[DFT-HSE06] cubic diamond (C), substitutional N impurity neighboring a substitutional N impurity, charge +1, spin 1/2, about D3d symmetry, nucleus: C with 4 C at 1.54 Å, 4.85 Å from the atom with the most spin, mean of 6 alike: ¹³C Fermi contact term a = 1.52 MHz, anisotropic ¹³C HFC A_aniso (A∥ = A_iso + 2A_aniso) = 0.19 MHz, atomic spin population (Voronoi partitioning) = 0.001 electrons, PAW-sphere p spin population of the atom = 0.001 electrons
[PBEsol on HSE06 geometries] 4H-SiC (P63mc), Mg on Si's site next to interstitial O, 4H polytype, charge -1, spin 1/2, on the quasi-cubic site of Si, about Cs symmetry, nucleus: C with 3 Si at 1.82 to 1.84 Å and 1 Mg at 2.07 Å, 3.17 Å from the atom with the most spin: ¹³C Fermi contact term a = 28.0 MHz, anisotropic ¹³C HFC A_aniso (A∥ = A_iso + 2A_aniso) = 7.45 MHz, atomic spin population (Voronoi partitioning) = 0.077 electrons